DD-r2SCAN predicts that a zinc substitutional on silicon in alpha-quartz SiO₂ (P3₂21) (net spin 0 μB at charge 0 and 1 μB at charge -1) (remark: a lower electronic state was found; one vibration describes it poorly; from an extrapolated curve; such barriers missed their lab check, and real ones can be far lower) has an electron capture barrier Eb (classical, CCD, initial charge state q = 0) of 0.07 eV. DFT-PBEsol gives Ca on In's site in ZnInGaO4 (R3m) (ordered model, charge -1) an on-site force constant of Ca along the softest direction of 5.6 eV/Å², an on-site force constant of Ca along the intermediate principal axis of 12.0 eV/Å² and a Ca self-force constant along the stiffest principal axis of 12.2 eV/Å².